Simulation summary

La2Sc2SiSn [I4mm]
functional: PET-OMAD-S (machine-learned potential)
min. optical phonon freq. at Γ (imag. as negative): 69.91 cm-1

LiInAsCl [R3m]
functional: MACE-MPA-0 (machine-learned potential)
min. optical phonon freq. at Γ (imag. as negative): 63.74 cm-1